Simulation summary

Calculations on Fe4Co5 [I4/mmm] with r2SCAN, with independent particles yield a film's extinction coefficient k at 193 nm of 1.45, a film's refractive index n at 193 nm of 1.07 and a thickness for an optical density of 3 at 193 nm of 77 nm.
With an optimally tuned hybrid (PBE-based), we obtain for Ca5P8 [C2/m] a calculated excess of the least direct gap over the band gap, by the optimally tuned hybrid of 0.03 eV, a tuned share of exact exchange at short range of 22.6 % and a spread of the Wannier function that it's tuned on of 5.57 Å².
With r²SCAN, we obtain for Y3AsSe2 [Immm] a volume of 24.2 Å³/atom.
Calculations on In3GaO6 [Ia-3] with DD-RSH-CAM with spin-orbit coupling yield a calculated band gap of 3.82 eV.
Calculations on V4FeGa [C2/m] with r2SCAN, with independent particles yield a film's extinction coefficient k at 248 nm of 2.78 and a film's refractive index n at 248 nm of 1.48.
Calculations on SnS2 (tin disulfide) [Fd-3m] with r2SCAN+rVV10 yield a shear modulus of 31 GPa and a Young's modulus of 77 GPa.
Calculations on K2CeMnO4 [P2/m] with r2SCAN+U yield an energy of formation of -2.48 eV/atom.
Calculations on CaSmMgNbO6 [Pc] with HSE (remark: 4f levels left out) yield a calculated band gap of 5.39 eV.
Calculations on HfCuSi (112) [Pnma] with r²SCAN yield a surface energy of 2.01 J/m2.
With r2SCANh, we obtain for Bi2Mo2O9 [Pbcn] (remark: without LO-TO splitting) a top optical phonon of 1013 cm-1.
With r²SCAN, we obtain for BaGdCuO2(BO3) [P4bm] an energy of formation of -2.72 eV/atom.
Calculations on PrFe4B4 [P4_2/n] with r²SCAN yield an energy of formation of -0.28 eV/atom.
Calculations on AgNb2Se4 [P3m1] with r2SCAN+rVV10 yield an energy of formation of -0.83 eV/atom.
With r²SCAN, we obtain for Li2BaSi [Pmmn] a net moment of 0.00 μB/atom.
Calculations on ilmenite sodium bismuthate with r2SCAN+U yield a net moment of 0.00 μB/atom.
Calculations on Ba4Ta2O9 (0001) [P-6] with r²SCAN yield a surface energy of 0.90 J/m2.